DFT results

1. Al₂FeMnCr₂ in No. 99: DFT (r2SCAN) elastic shear modulus 64 GPa, elastic modulus 158 GPa
2. Ta₃HfC₄ in No. 65: DFT (r2SCAN) ΔHf -0.81 eV atom⁻¹
3. WBi₁₅Y₁₆O₄₈ in No. 146: DFT (r2SCAN) crystal density 7.39 g/cc, decomposition energy (negative if stable) 133 meV/atom, E_coh per atom 5.57 eV atom⁻¹
4. Al₄Ti₂Hf in No. 139: DFT (r2SCAN) RMS Fermi velocity vF,rms 3.67 10⁵ m/s, plasma energy along the a direction 3.22 eV, b-axis plasma frequency 3.22 eV, ħω_p,c 3.27 eV
5. GaBe₂Hf₂ in No. 127, (100)-oriented surface: DFT (r2SCAN) vacuum work function 3.49 eV
6. TaZr₃N₄ in No. 166, (011̄8)-oriented surface: DFT (r2SCAN) r2SCAN molecular adsorption energy of NH₃ -0.92 eV
7. WNb₂ in No. 69, spin polarization neglected: DFT (r2SCAN) crystal density 11.91 g/cc, E_coh per atom 6.96 eV atom⁻¹, Fermi-level density of states 0.951 per eV per atom
8. Na2FeAlSi4O12 in C2: r2SCAN+U net magnetization 0.00 μ_B/atom
9. CrCa₈Sr₂₃O₃₂ in No. 123: r2SCAN0 theoretical energy gap 3.84 eV
10. Sc₃AsTe₂ in No. 12, (101̄)-oriented surface: DFT (r2SCAN) (remark: on (10−1), O next to Sc, H to As and Sc) dissociation barrier of adsorbed H₂O (r2SCAN) 0.85 eV, energy of the H₂O dissociation transition state with the r2SCAN functional -0.006 eV
11. ZrNa₂Se₃ in No. 12: hybrid DFT (HSE06) theoretical Eg (direct) 2.26 eV, bandgap calculated with spin–orbit coupling (SOC) 1.95 eV
12. V₈In₇CoO₂₈ in No. 1: r2SCAN+U K0 123 GPa
13. BiNiHf in No. 51, (001)-oriented surface: the study of adsorption in HSE06 (starting from r2SCAN's structures) ΔE_H* (HSE06) 0.501 eV, adsorption energy E_ads of CO calculated with the HSE06 hybrid functional -0.01 eV, HSE06 adsorption energy difference E_ads(H) − E_ads(CO) 0.51 eV
14. ZnMoN2 in P63mc: DFT (r2SCAN) ΔHf -0.43 eV atom⁻¹
15. Ti₇Li₅O₁₆ in No. 58: DFT (r2SCAN) net magnetization 0.00 μ_B/atom
16. rhombohedral perovskite NbKO₃: DFT (r2SCAN) crystal density 4.60 g/cc, decomposition energy (negative if stable) -65 meV/atom, E_coh per atom 5.92 eV atom⁻¹ [expt.: NbKO3 (Amm2): density 4.64 g/cm³ (298 K)]